With ωB97X-D3(BJ), we obtain for the gas-phase ligand transfer Pt(CH3)2(1,5-cod) + SiH2I2 → Pt(CH3)(1,5-cod)I + SiH2ICH3 (cod: 1,5-cyclooctadiene) a Pt-I distance (new bond in the first product) of 2.58 Å, a Pt-I Mayer bond order (new bond in the first product) of 0.80 and a Hirshfeld charge on the Pt in the first product of 0.35 e.